DFT results

the aqueous cleavage of the Si-Si bond of SiF3-SiH2BH3⁻ (a cluster model of boron-doped silicon) by OH⁻ (3 further explicit waters, etchant at 1 mol/L, associative path) was studied in B3LYP-D4/C-PCM (remark: this method missed its lab check; continuum solvation is poor at so high a charge), where its Gibbs energy rise at 25 °C (between the two points that set ωB97M-V's barrier) equals 142.0 kJ/mol.

the aqueous cleavage of the Si-N bond of Si(NH2)2(OH)-NHSiH3 (a cluster model of silicon nitride) by water (helped by HF) (3 further explicit waters, etchant at 1 mol/L, associative path) was studied in B3LYP-D4/C-PCM (remark: this method missed its lab check; probably overstates the barrier, as another protonated group would leave first; ωB97M-V's Si-N barriers are far below those from measured etch rates), where its Gibbs energy rise at 25 °C (between the two points that set ωB97M-V's barrier) equals 51.1 kJ/mol.

Within B3LYP-D4/C-PCM, Sn(OH)$_{3}$-OSn(OH)$_{3}$ + NH$_{2}$OH(aq) (Sn–O cleavage, attack via the etchant's O, SnO$_{2}$ cluster model) (3 additional explicit waters, etchant concentration 1 mol/L, via initial coordination of the entering group to the metal) (remark: this method missed its lab check; the metal has fewer neighbors than in many solids, so may react far more easily than its film; the metal may hold too few waters; ωB97M-V's barriers on metals are below measured ones; forms with a further bridge, which can be much lower, were left out) is found to have a Gibbs energy rise at 25 °C (between the two points that set ωB97M-V's barrier) of 36.2 kJ/mol.

aqueous-phase Zr–O bond breaking by the HF$_{2}$⁻ anion in zirconium silicate modeled by the Zr(OSiH$_{3}$)$_{2}$(OH)-OSiH$_{3}$ cluster (3 additional explicit waters, etchant concentration 1 mol/L, via initial coordination of the entering group to the metal) was studied in B3LYP-D4/C-PCM (remark: this method missed its lab check; another path, with a much lower barrier, may be taken instead; the metal has fewer neighbors than in many solids, so may react far more easily than its film; the metal may hold too few waters; ωB97M-V's barriers on metals are below measured ones; forms with a further bridge, which can be much lower, were left out), where its Gibbs energy rise at 25 °C (between the two points that set ωB97M-V's barrier) equals 57.6 kJ/mol.